Calculated properties

Formula, Symmetry, Theory, Atomic volume [Å3/atom]
ordered Cd0.5Hg0.5Se0.5Te0.5, P3m1, PBEsol, 31.4